- WAl₁₅C₈ [P3m1, #156]: r2SCAN mean atomic volume 13.1 Å³/atom
- CaAu₂Si [Pnma, #62]: r2SCAN mean atomic volume 19.5 Å³/atom
- Fe₇Sc(PO₄)₈ [P1, #1]: r2SCAN+U mean atomic volume 16.2 Å³/atom
- In₂Al₄O₉ [P3̄c1, #165]: r2SCAN mean atomic volume 9.8 Å³/atom
- SrAcRh [Pmmn, #59]: r2SCAN mean atomic volume 36.8 Å³/atom
- Ge₂TeS [P2₁/m, #11]: r2SCAN+rVV10 mean atomic volume 24.1 Å³/atom
- Ti3TaC2 [R-3m]: r2SCAN+rVV10 mean atomic volume 13.3 Å³/atom
- GeSeS [P2₁/c, #14]: r2SCAN+rVV10 mean atomic volume 26.1 Å³/atom